DFT (r2SCAN) predicts that a substitutional Se impurity at the O site (Se_O) in A-La₂O₃ (Wyckoff 1a site, coordinated by 6 La and 6 O, mean neighbour distance 2.94 Å) has a nearest-neighbour Se–La distance, charge state 0 of 2.90 Å, a distance of the Se atom from the lattice site, charge 0 of 0.00 Å, a nearest-neighbour Se–La distance, charge state -1 of 2.89 Å and a distance of the Se atom from the lattice site, charge -1 of 0.00 Å.